compound & space group & theory & result \\
\hline
Sc2TiRh3 & Cmmm & r²SCAN & imaginary part of the dielectric constant due to interband transitions at 0.5 eV 62; imaginary part of the dielectric constant due to interband transitions at 0.75 eV 31; imaginary part of the dielectric constant due to interband transitions at 1 eV 28; imaginary part of the dielectric constant due to interband transitions at 1.25 eV 24; imaginary part of the dielectric constant due to interband transitions at 1.5 eV 20; imaginary part of the dielectric constant due to interband transitions at 2 eV 13 \\
Ba2N2O11Ti6 & Cm & r²SCAN & electron DOS effective mass 5.1 mₑ; Nc at 300 K 2.9e+20 per cm³; E_CB2 − E_CB1 0.28 eV; effective hole mass 4.1 mₑ; hole DOS mass mdh 7.9 mₑ; valence-band effective DOS at 300 K 5.6e+20 per cm³ \\
Ir2PdRh & R-3m & r²SCAN & imaginary part of the dielectric constant due to interband transitions at 0.5 eV 266; imaginary part of the dielectric constant due to interband transitions at 0.75 eV 129; imaginary part of the dielectric constant due to interband transitions at 1 eV 75; imaginary part of the dielectric constant due to interband transitions at 1.25 eV 48; imaginary part of the dielectric constant due to interband transitions at 1.5 eV 39; imaginary part of the dielectric constant due to interband transitions at 2 eV 28 \\
C16H12CdCl2N4O2 & C2/c & r2SCAN+rVV10 & N 2p electron count per atom (filled states) 3.7; band center ε_2p − E_VBM of occupied N states -5.25 eV; H 1s electron count per atom (filled states) 0.7; band center ε_1s − E_VBM of occupied H states -5.92 eV; Cl 3p electron count per atom (filled states) 5.7; band center ε_3p − E_VBM of occupied Cl states -1.43 eV \\
CoSc6Se2 & P-62m & r²SCAN & volume 19.6 Å3/atom \\
SnV2Cl6 & C2/m & HSE & max abs(m) in V atomic spheres 2.50 μ_B \\
Cr3Mg2S8Ti & R-3m & r²SCAN & valence-band effective DOS at 300 K 2e+20 per cm³; ΔE to next VB (same spin) 1.21 eV; ΔE to VB top of opposite spin 1.45 eV \\
C9H9BrN2O4 & P-1 & r2SCAN+rVV10 & volume 10.3 Å3/atom \\